| compound | case | theory | remark | result |
|---|---|---|---|---|
| thermal ALD of IrSi on Si-terminated IrSi(011) (axes b < a < c) from Ir(C2H4)2Cp, then Si2Cl6, then H2 | doses: 10 Pa for 2 s then 100 Pa for 10 s then 100 Pa for 10 s, with 5 s purges | a mean-field microkinetic model on optB88-vdW//rev-vdW-DF2 (worse than guessing on published processes) | this model missed its lab check; growth from the precursor alone may be false; the model has no sink for the precursor's carbon, so any that stays limits growth; self-limited growth, off the film's composition | net growth per cycle of iridium at a deposition temperature of 300 °C 2.9 atoms/nm² |
| (0001)-oriented beta-Si3N4 with surface concentrations of 6.0 NH2/nm2 and 6.0 NH/nm2 | reaction N-Zr(NEtMe)3* + NH3 + NH3 → N-Zr(NH2)(NEtMe)2* + HNEtMe + NH3 (co-reactant's ligand exchange; following N-H* + Zr(NEtMe)4 → N-Zr(NEtMe)3* + HNEtMe; the grafted Zr is bonded to one NH and one NH2 of the surface), simulation box cross-sectional area: 1.50 nm2 | r2SCAN+rVV10 | - | top of the slab's occupied states referenced to vacuum before the step -4.26 eV; vacuum-aligned lowest empty level of the slab before the surface reaction -1.07 eV; change in outward electric dipole moment per cell on forming the activated complex from the unreacted surface 0.28 e Å |